{"compound": "gas-phase reaction InMe2(NEtMe) → InHMe2 + MeN=CHMe", "method": "r2SCAN-D4//PBE0-D3(BJ)", "remark": "not checked against measurements", "reaction enthalpy at 298 K [kJ/mol]": 93.2}
{"compound": "amorphous TiO2 film surface with an areal OH density of 4.1/nm²", "system": "full inhibitor layer of (dimethylamino)trimethylsilane (bound by SiMe3(NMe2) + H* → SiC3H9* + C2H7N), A = 1.46 nm², θ = 3.4 molecules nm⁻²", "method": "r2SCAN+rVV10", "remark": "one patch of a glass that a learned potential made", "mean length of the Si-O bonds to the surface [Å]": 1.67, "mean Bader charge of a molecule's largest adsorbed fragment [e]": 0.86, "change in the cell's dipole moment from the uninhibited surface (positive if its positive end points outward) [e Å]": 0.77}
{"compound": "am-Ga2O3", "system": "O atom (of a hydroxyl; neighbours Ga at 2.01 Å (which has 5 O), Ga at 2.07 Å (5 O); H at 0.974 Å; 0.97 Å from the defect) at interstitial H (charge +1; as a hydroxyl; nearest metals Ga at 2.5 Å, Ga at 2.6 Å, Ga at 2.6 Å, Ga at 3.2 Å and Ga at 3.3 Å), 1 eV smearing, energy calibration from the experimental ZnO peak position", "method": "LAK with a full core hole on r2SCAN geometries", "remark": "not checked against measurements; a learned potential made the glass", "peak cross-section of the O K-edge absorption (1st of 3 peaks) [Mb]": 1.90, "peak cross-section of the O K-edge absorption (2nd of 3 peaks) [Mb]": 0.61, "peak cross-section of the O K-edge absorption (3rd of 3 peaks) [Mb]": 0.51}
{"compound": "hydroxylated monoclinic ZrO2(-111) surface (4.5 bridging OH/nm²)", "system": "C atom (bonded to 3 F and C; one of 2 alike) of intact adsorbed hexafluoroacetylacetone (enol), adsorbate coverage of 0.75 per nm²", "method": "HSE06 ΔSCF on r2SCAN+rVV10 geometries", "remark": "its lab check passed, but had no case like this; at best metastable, as a reacted form is lower; a bond of the surface opens", "core-level C 1s binding energy (from the vacuum level of the adsorbate-free surface, calibrated to one measured line) [eV]": 297.13}
{"compound": "superlattice of alternating (111) layers of perovskite SrTiO3 and CaTiO3", "system": "cation planes per layer: 1 and 3 alternating, stress: 0, space group: P21, axes: pseudocubic, a ≤ b ≤ c", "method": "DFT (LDA)", "remark": "the same calculation in PBEsol on the r2SCAN+rVV10 structure missed its lab check", "optical permittivity along a": 6.32, "optical permittivity along b": 6.30, "optical permittivity along c": 6.30}
{"compound": "interstitial O near the interface of amorphous Al2O3 on amorphous InGaZnO4", "system": "3.9 Å into the amorphous InGaZnO4 from interface 1, bonded to 1 Ga + 2 O at charge +2, bonded to 1 Ga + 2 In at charge -2", "method": "HISS", "remark": "one site in one model; the same calculation in HSE06 missed its lab check", "transition level above valence band of amorphous InGaZnO4 (0/-2) [eV]": 2.30}
{"compound": "CHCHCCHCHCHC* → CCHCHCHC* + C2H2* on Rh(111)", "method": "harmonic transition-state theory on r2SCAN+rVV10//rev-vdW-DF2", "remark": "the same calculation in rev-vdW-DF2 missed its lab check on barriers; the slab's lower magnetic state isn't used", "log10 of the forward rate constant in s⁻¹ (200 °C)": 1.9, "log10 of the forward rate constant in s⁻¹ (300 °C)": 4.0, "log10 of the forward rate constant in s⁻¹ (400 °C)": 5.5, "log10 of the backward rate constant in s⁻¹ (300 °C, per site at unit coverages)": 2.1}
{"compound": "HfZrO4", "space_group": "Pc", "system": "Al migration by the interstitial mechanism, an ordered alloy, path: the lowest for long-range travel along one line, charge +3", "method": "DFT-PBEsol", "remark": "a rival form or path lies close; not checked against measurements", "lowest principal value of the saddle's elastic dipole less the ground state's orientation average (positive if it expands the crystal) [eV]": -14.1, "middle principal value of the saddle's elastic dipole less the ground state's orientation average (positive if it expands the crystal) [eV]": -3.4, "highest principal value of the saddle's elastic dipole less the ground state's orientation average (positive if it expands the crystal) [eV]": 7.8}